Relaxed structures from a DFT study of interstitial Ge at the 30° Shockley partial in Si (Fd-3m)

They can include metastable forms and reference structures, such as a clean host or a free molecule. Learned potentials proposed many of the starting structures, and made any amorphous part.

The defect in the perfect supercell (GeSi576, charge -2), relaxed in r2SCAN:
577
Lattice="20.0042 -18.8602 0 20.0042 18.8602 0 0 0 15.3993" pbc="T T T"
Si 20.011 -16.498 0.001
Si 22.231 -15.714 0.003
Si 15.563 -13.358 0
Si 22.23 -13.357 0.004
Si 17.785 -12.571 0.001
Si 24.451 -12.571 0.003
Si 11.117 -10.216 0
Si 17.785 -10.214 0.002
Si 24.451 -10.214 0.006
Si 13.338 -9.43 0.001
Si 20.007 -9.428 0.001
Si 26.667 -9.435 0.016
Si 13.338 -7.072 0.002
Si 20.003 -7.071 0.002
Si 8.896 -6.285 0.001
Si 15.559 -6.286 0.002
Si 22.223 -6.29 0
Si 8.896 -3.927 0.002
Si 15.562 -3.928 0.003
Si 22.23 -3.932 -0.001
Si 35.606 -3.937 0.031
Si 4.453 -3.142 0.003
Si 11.118 -3.14 0.003
Si 17.785 -3.142 0.002
Si 31.127 -3.15 -0.001
Si 4.45 -0.785 0.002
Si 11.118 -0.782 0.005
Si 17.785 -0.784 0.003
Si 37.798 -0.78 0.001
Si 0.01 0.005 0.002
Si 6.672 0.002 0.004
Si 13.341 0.004 0.005
Si 20.009 0.001 0
Si 33.346 0.007 0
Si 6.671 2.358 0.005
Si 13.34 2.361 0.008
Si 20.008 2.359 0.003
Si 33.343 2.362 0.001
Si 8.894 3.146 0.009
Si 15.563 3.148 0.007
Si 22.231 3.144 0
Si 35.568 3.145 -0.001
Si 8.896 5.498 0.007
Si 15.561 5.505 0.009
Si 22.231 5.502 0.002
Si 28.898 5.499 -0.001
Si 11.127 6.259 0.037
Si 17.785 6.29 0.006
Si 24.454 6.287 -0.001
Si 31.121 6.286 -0.001
Si 11.141 8.628 0.03
Si 17.79 8.647 0.006
Si 24.456 8.645 0.001
Si 20.012 9.431 0.004
Si 26.677 9.43 0
Si 13.358 9.452 0.008
Si 13.455 11.814 0.018
Si 20.02 11.788 0.005
Si 26.68 11.788 0.001
Si 15.662 12.573 0.048
Si 22.24 12.574 0.002
Si 22.236 14.932 0.001
Si 17.807 15.725 0.006
Si 28.851 -6.273 0.067
Si 18.896 -15.716 1.926
Si 18.896 -13.358 1.927
Si 25.566 -13.356 1.928
Si 14.45 -12.573 1.925
Si 21.116 -12.572 1.928
Si 14.45 -10.216 1.926
Si 21.114 -10.215 1.929
Si 27.783 -10.22 1.936
Si 10.006 -9.43 1.924
Si 16.671 -9.429 1.926
Si 23.334 -9.429 1.927
Si 10.005 -7.072 1.925
Si 16.668 -7.072 1.928
Si 23.311 -7.073 1.938
Si 30.029 -7.086 1.935
Si 12.225 -6.285 1.925
Si 18.889 -6.287 1.926
Si 25.524 -6.298 1.935
Si 32.257 -6.292 1.907
Si 5.565 -3.928 1.927
Si 12.228 -3.927 1.928
Si 18.895 -3.929 1.927
Si 25.557 -3.942 1.921
Si 32.242 -3.939 1.921
Si 27.787 -3.169 1.911
Si 7.786 -3.141 1.928
Si 14.45 -3.141 1.927
Si 21.118 -3.144 1.923
Si 34.463 -3.147 1.93
Si 1.121 -0.783 1.927
Si 7.785 -0.784 1.929
Si 14.451 -0.784 1.93
Si 21.119 -0.786 1.924
Si 27.79 -0.805 1.913
Si 34.46 -0.789 1.922
Si 3.342 0.004 1.928
Si 10.008 0.002 1.932
Si 16.674 0.003 1.928
Si 23.342 -0.001 1.92
Si 30.011 -0.009 1.917
Si 36.681 0.001 1.925
Si 3.34 2.361 1.927
Si 10.008 2.358 1.933
Si 16.673 2.36 1.931
Si 23.342 2.357 1.923
Si 30.009 2.351 1.92
Si 36.679 2.358 1.925
Si 5.561 3.147 1.929
Si 12.236 3.13 1.945
Si 18.896 3.146 1.928
Si 25.565 3.142 1.921
Si 32.23 3.144 1.925
Si 18.897 5.503 1.93
Si 25.565 5.5 1.923
Si 32.231 5.501 1.925
Si 7.786 6.287 1.929
Si 14.453 6.286 1.938
Si 21.12 6.289 1.927
Si 27.787 6.286 1.923
Si 14.459 8.644 1.929
Si 21.123 8.646 1.928
Si 27.788 8.644 1.924
Si 10.002 9.417 1.938
Si 16.686 9.425 1.938
Si 23.345 9.432 1.926
Si 23.35 11.789 1.927
Si 18.937 12.574 1.947
Si 25.571 12.575 1.926
Si 18.913 14.932 1.932
Si 21.131 15.72 1.93
Si 12.238 5.479 1.95
Si 16.733 11.78 1.964
Si 13.337 -9.43 3.85
Si 13.333 -7.072 3.85
Si 26.668 -7.07 3.844
Si 15.552 -6.286 3.849
Si 22.226 -3.931 3.849
Si 28.898 -3.944 3.844
Si 31.121 -3.152 3.841
Si 17.782 -3.141 3.85
Si 24.451 -3.144 3.842
Si 24.451 -0.787 3.846
Si 31.122 -0.794 3.843
Si 37.793 -0.786 3.85
Si 20.007 0.002 3.849
Si 26.677 -0.007 3.838
Si 33.344 -0.004 3.846
Si 26.676 2.352 3.843
Si 33.343 2.355 3.847
Si 22.23 3.146 3.848
Si 28.898 3.141 3.844
Si 35.565 3.143 3.849
Si 28.898 5.499 3.847
Si 24.454 6.289 3.847
Si 31.119 6.287 3.849
Si 24.457 8.646 3.849
Si 26.678 9.431 3.849
Si 13.347 11.792 3.848
Si 20.009 -16.501 3.851
Si 22.232 -15.713 3.852
Si 15.56 -13.36 3.85
Si 22.232 -13.356 3.852
Si 17.782 -12.573 3.851
Si 24.454 -12.569 3.852
Si 11.115 -10.215 3.85
Si 17.78 -10.215 3.852
Si 24.45 -10.211 3.851
Si 20 -9.429 3.852
Si 26.674 -9.425 3.852
Si 19.987 -7.072 3.857
Si 8.897 -6.285 3.851
Si 22.205 -6.288 3.855
Si 28.897 -6.3 3.867
Si 8.897 -3.928 3.853
Si 15.559 -3.928 3.853
Si 35.574 -3.932 3.853
Si 4.457 -3.14 3.853
Si 11.119 -3.142 3.854
Si 4.454 -0.782 3.853
Si 11.119 -0.785 3.857
Si 17.784 -0.784 3.853
Si 0.006 0.002 3.851
Si 6.675 0.005 3.854
Si 13.344 -0.005 3.861
Si 13.345 2.348 3.866
Si 6.674 2.363 3.855
Si 20.007 2.359 3.852
Si 8.898 3.147 3.858
Si 15.565 3.144 3.859
Si 8.897 5.505 3.857
Si 15.565 5.501 3.86
Si 22.231 5.503 3.85
Si 11.123 6.286 3.863
Si 17.789 6.285 3.859
Si 11.117 8.643 3.857
Si 17.794 8.641 3.86
Si 13.342 9.433 3.852
Si 20.017 9.43 3.856
Si 20.039 11.788 3.866
Si 26.681 11.788 3.85
Si 15.574 12.57 3.857
Si 22.253 12.575 3.86
Si 22.241 14.933 3.854
Si 17.791 15.716 3.852
Si 18.896 -15.716 5.775
Si 18.896 -13.358 5.776
Si 25.566 -13.353 5.779
Si 14.448 -12.574 5.774
Si 21.118 -12.571 5.776
Si 14.446 -10.217 5.776
Si 21.115 -10.213 5.776
Si 27.786 -10.209 5.778
Si 10.005 -9.429 5.775
Si 16.666 -9.43 5.775
Si 23.337 -9.428 5.775
Si 10.006 -7.071 5.777
Si 16.654 -7.073 5.775
Si 23.33 -7.071 5.772
Si 30.005 -7.07 5.784
Si 12.226 -6.286 5.777
Si 18.867 -6.286 5.771
Si 25.558 -6.288 5.762
Si 32.233 -6.291 5.773
Si 5.568 -3.927 5.777
Si 12.229 -3.929 5.779
Si 18.889 -3.928 5.775
Si 25.561 -3.93 5.766
Si 32.232 -3.933 5.77
Si 7.789 -3.14 5.778
Si 14.451 -3.144 5.781
Si 21.112 -3.141 5.77
Si 27.786 -3.144 5.762
Si 34.457 -3.147 5.772
Si 1.119 -0.784 5.776
Si 7.787 -0.782 5.779
Si 14.453 -0.788 5.785
Si 21.116 -0.783 5.773
Si 27.785 -0.786 5.767
Si 34.456 -0.789 5.772
Si 3.341 0.004 5.777
Si 10.009 0.004 5.781
Si 16.675 0.001 5.78
Si 23.338 0.006 5.767
Si 30.009 -0.002 5.767
Si 36.679 -0.001 5.774
Si 3.34 2.361 5.777
Si 10.008 2.362 5.783
Si 16.675 2.359 5.783
Si 23.34 2.362 5.771
Si 30.009 2.355 5.77
Si 36.678 2.357 5.774
Si 5.562 3.149 5.779
Si 12.232 3.146 5.786
Si 18.898 3.143 5.78
Si 25.563 3.147 5.766
Si 32.231 3.142 5.772
Si 12.23 5.504 5.79
Si 18.9 5.5 5.782
Si 25.564 5.503 5.77
Si 32.23 5.5 5.773
Si 7.786 6.293 5.781
Si 14.453 6.291 5.783
Si 21.122 6.287 5.778
Si 27.787 6.288 5.772
Si 14.451 8.649 5.778
Si 21.127 8.644 5.779
Si 27.788 8.645 5.774
Si 10.008 9.434 5.78
Si 16.677 9.431 5.78
Si 23.349 9.43 5.776
Si 16.685 11.788 5.781
Si 23.361 11.788 5.78
Si 18.908 12.573 5.778
Si 25.578 12.575 5.778
Si 18.904 14.932 5.776
Si 21.125 15.718 5.776
Si 20.01 -16.5 7.7
Si 22.232 -15.713 7.702
Si 15.56 -13.359 7.699
Si 22.231 -13.356 7.702
Si 17.782 -12.573 7.7
Si 24.454 -12.568 7.704
Si 11.115 -10.215 7.7
Si 17.779 -10.216 7.7
Si 24.451 -10.21 7.701
Si 13.337 -9.43 7.701
Si 19.999 -9.43 7.698
Si 26.673 -9.424 7.702
Si 13.334 -7.072 7.704
Si 19.978 -7.072 7.689
Si 26.663 -7.066 7.689
Si 8.899 -6.284 7.703
Si 15.553 -6.287 7.704
Si 22.19 -6.285 7.679
Si 28.894 -6.284 7.694
Si 8.898 -3.927 7.703
Si 15.561 -3.931 7.705
Si 22.221 -3.927 7.693
Si 28.895 -3.927 7.689
Si 35.572 -3.93 7.695
Si 4.456 -3.14 7.701
Si 11.119 -3.141 7.704
Si 17.783 -3.142 7.702
Si 24.444 -3.135 7.685
Si 31.119 -3.144 7.692
Si 4.453 -0.782 7.702
Si 11.12 -0.783 7.706
Si 17.785 -0.785 7.704
Si 24.448 -0.779 7.69
Si 31.12 -0.786 7.693
Si 37.793 -0.785 7.698
Si 0.006 0.002 7.7
Si 6.675 0.006 7.703
Si 13.341 0.005 7.709
Si 20.008 0.001 7.701
Si 26.67 0.012 7.684
Si 33.343 -0.001 7.697
Si 6.674 2.364 7.705
Si 13.34 2.364 7.713
Si 20.009 2.358 7.704
Si 26.672 2.366 7.69
Si 33.343 2.357 7.697
Si 15.563 3.149 7.707
Si 22.232 3.145 7.7
Si 28.897 3.146 7.694
Si 35.565 3.143 7.698
Si 8.897 3.151 7.707
Si 8.894 5.51 7.71
Si 15.562 5.506 7.71
Si 22.233 5.502 7.702
Si 28.897 5.502 7.697
Si 11.118 6.295 7.715
Si 17.787 6.288 7.705
Si 24.456 6.287 7.698
Si 31.119 6.288 7.697
Si 17.791 8.645 7.702
Si 24.458 8.644 7.7
Si 11.116 8.653 7.71
Si 13.342 9.435 7.704
Si 20.014 9.431 7.701
Si 26.68 9.43 7.7
Si 13.347 11.792 7.694
Si 20.024 11.789 7.699
Si 26.684 11.788 7.703
Si 15.572 12.572 7.704
Si 22.244 12.574 7.699
Si 22.24 14.933 7.699
Si 17.79 15.717 7.699
Si 18.896 -15.716 9.625
Si 18.895 -13.358 9.624
Si 25.566 -13.353 9.631
Si 14.45 -12.572 9.624
Si 21.116 -12.572 9.626
Si 14.45 -10.215 9.625
Si 21.113 -10.215 9.624
Si 27.779 -10.207 9.631
Si 10.006 -9.43 9.626
Si 16.671 -9.43 9.626
Si 23.332 -9.428 9.623
Si 30.001 -9.42 9.631
Si 10.006 -7.072 9.628
Si 16.667 -7.073 9.627
Si 23.284 -7.072 9.597
Si 30.024 -7.066 9.599
Si 12.226 -6.285 9.629
Si 18.887 -6.287 9.625
Si 25.481 -6.277 9.566
Si 32.242 -6.278 9.614
Si 5.565 -3.927 9.626
Si 12.229 -3.928 9.629
Si 18.894 -3.929 9.626
Si 25.547 -3.922 9.606
Si 32.237 -3.925 9.614
Si 7.786 -3.14 9.627
Si 14.451 -3.142 9.629
Si 21.116 -3.143 9.623
Si 27.77 -3.122 9.598
Si 34.46 -3.142 9.616
Si 1.12 -0.783 9.625
Si 7.785 -0.782 9.629
Si 14.453 -0.784 9.631
Si 21.119 -0.785 9.625
Si 27.777 -0.772 9.606
Si 34.458 -0.783 9.621
Si 3.341 0.004 9.626
Si 10.008 0.006 9.63
Si 16.675 0.003 9.63
Si 23.342 0.002 9.621
Si 30.006 0.004 9.616
Si 36.68 0.002 9.622
Si 3.34 2.362 9.627
Si 10.006 2.363 9.633
Si 16.674 2.361 9.632
Si 23.342 2.359 9.623
Si 30.008 2.361 9.618
Si 36.678 2.359 9.623
Si 18.898 3.146 9.628
Si 25.564 3.146 9.621
Si 32.231 3.148 9.62
Si 5.562 3.15 9.63
Si 12.228 3.155 9.638
Si 12.223 5.517 9.648
Si 18.898 5.504 9.63
Si 25.565 5.502 9.624
Si 32.231 5.503 9.622
Si 7.784 6.296 9.636
Si 14.45 6.295 9.635
Si 21.121 6.289 9.626
Si 27.787 6.287 9.623
Si 21.123 8.646 9.626
Si 27.788 8.644 9.625
Si 14.455 8.653 9.631
Si 16.682 9.429 9.625
Si 23.346 9.431 9.625
Si 16.701 11.785 9.619
Si 23.351 11.788 9.625
Si 18.916 12.575 9.621
Si 25.571 12.575 9.626
Si 18.91 14.933 9.621
Si 21.13 15.72 9.623
Si 28.804 -6.209 11.392
Si 20.009 -16.501 11.55
Si 15.563 -13.357 11.549
Si 17.786 -12.571 11.55
Si 24.452 -10.212 11.547
Si 26.668 -9.404 11.544
Si 26.602 -7.043 11.465
Si 22.219 -6.287 11.547
Si 22.228 -3.93 11.547
Si 28.889 -3.879 11.518
Si 35.592 -3.938 11.518
Si 24.45 -3.144 11.541
Si 31.12 -3.13 11.529
Si 24.452 -0.786 11.544
Si 31.123 -0.778 11.54
Si 37.794 -0.783 11.547
Si 0.006 0.003 11.55
Si 26.674 0.002 11.541
Si 33.346 0.01 11.544
Si 26.675 2.358 11.545
Si 33.345 2.365 11.543
Si 22.231 3.145 11.549
Si 28.899 3.143 11.546
Si 35.568 3.148 11.548
Si 28.898 5.5 11.548
Si 24.454 6.287 11.549
Si 31.12 6.287 11.549
Si 11.127 8.677 11.548
Si 26.677 9.43 11.55
Si 13.383 11.793 11.515
Si 20.023 11.79 11.549
Si 15.6 12.571 11.538
Si 22.242 12.575 11.549
Si 17.799 15.719 11.545
Si 22.23 -15.715 11.552
Si 22.231 -13.357 11.551
Si 24.45 -12.57 11.555
Si 11.117 -10.216 11.55
Si 17.785 -10.214 11.551
Si 13.339 -9.43 11.55
Si 20.007 -9.428 11.552
Si 13.338 -7.072 11.552
Si 19.999 -7.071 11.55
Si 8.896 -6.285 11.552
Si 15.559 -6.286 11.552
Si 8.896 -3.927 11.552
Si 15.562 -3.928 11.553
Si 4.453 -3.14 11.551
Si 11.118 -3.14 11.553
Si 17.785 -3.142 11.552
Si 4.452 -0.783 11.551
Si 11.118 -0.782 11.555
Si 17.786 -0.784 11.553
Si 6.674 0.006 11.553
Si 13.341 0.004 11.555
Si 20.009 0.001 11.551
Si 6.673 2.364 11.556
Si 13.341 2.361 11.559
Si 20.009 2.359 11.552
Si 15.563 3.149 11.556
Si 8.896 3.154 11.557
Si 8.887 5.511 11.568
Si 15.562 5.508 11.56
Si 22.231 5.502 11.551
Si 11.109 6.311 11.576
Si 17.786 6.291 11.555
Si 17.79 8.648 11.555
Si 24.455 8.645 11.55
Si 13.352 9.44 11.561
Si 20.013 9.432 11.551
Si 26.679 11.788 11.551
Si 22.236 14.932 11.551
Si 28.709 -7.436 13.314
Si 25.561 -6.289 13.447
Si 18.903 -15.707 13.475
Si 18.901 -13.352 13.476
Si 25.552 -13.376 13.479
Si 14.45 -12.573 13.474
Si 21.123 -12.567 13.477
Si 14.451 -10.216 13.475
Si 21.124 -10.21 13.476
Si 27.758 -10.216 13.479
Si 10.006 -9.43 13.475
Si 16.673 -9.43 13.476
Si 23.345 -9.425 13.475
Si 10.006 -7.072 13.476
Si 16.67 -7.072 13.477
Si 23.337 -7.066 13.472
Si 12.228 -6.285 13.476
Si 18.891 -6.287 13.476
Si 32.425 -6.224 13.466
Si 5.564 -3.927 13.476
Si 12.229 -3.928 13.477
Si 18.896 -3.929 13.476
Si 25.557 -3.936 13.465
Si 32.218 -3.901 13.459
Si 7.785 -3.14 13.477
Si 14.452 -3.141 13.478
Si 21.119 -3.145 13.474
Si 27.779 -3.144 13.459
Ge 34.478 -3.129 13.474
Si 1.115 -0.788 13.475
Si 7.785 -0.782 13.478
Si 14.452 -0.784 13.48
Si 21.12 -0.787 13.475
Si 27.786 -0.787 13.464
Si 34.47 -0.741 13.472
Si 3.335 -0.004 13.476
Si 10.007 0.006 13.479
Si 16.675 0.003 13.478
Si 23.343 -0.001 13.471
Si 30.01 -0.002 13.468
Si 36.694 0.017 13.474
Si 3.331 2.349 13.477
Si 10.006 2.365 13.482
Si 16.674 2.361 13.48
Si 23.342 2.357 13.473
Si 30.01 2.355 13.47
Si 36.688 2.37 13.473
Si 5.549 3.134 13.48
Si 18.897 3.146 13.478
Si 25.565 3.142 13.472
Si 32.233 3.143 13.472
Si 12.229 3.15 13.482
Si 12.226 5.506 13.495
Si 18.897 5.504 13.48
Si 25.565 5.5 13.474
Si 32.232 5.501 13.473
Si 7.757 6.27 13.491
Si 14.449 6.294 13.484
Si 21.12 6.289 13.477
Si 27.787 6.286 13.473
Si 21.122 8.646 13.477
Si 27.788 8.644 13.475
Si 14.458 8.651 13.488
Si 10.003 9.349 13.5
Si 16.68 9.435 13.481
Si 23.345 9.431 13.475
Si 16.697 11.792 13.48
Si 23.349 11.789 13.476
Si 18.914 12.573 13.473
Si 25.569 12.575 13.476
Si 18.903 14.93 13.474
Si 21.122 15.716 13.476
Si 30.806 -7.431 14.527
Si 26.639 -7.077 15.397
Si 28.907 -3.926 15.37
Si 24.454 -3.149 15.394
Si 24.453 -0.791 15.395
Si 31.126 -0.79 15.39
Si 26.677 -0.006 15.392
Si 26.676 2.353 15.396
Si 28.899 3.141 15.396
